First-principles data

Formula & System & Theory & Remark & Polarisation switching barrier [meV per formula unit] \\
\hline
wurtzite ZnO with Mn on 4.17% of the cation sites & stress-free, one quasi-random Zn46Mn2O48 cell, lowest unconstrained path found for polarization reversal in 48 formula units & r²SCAN+rVV10 & not checked against measurements & 65.3 \\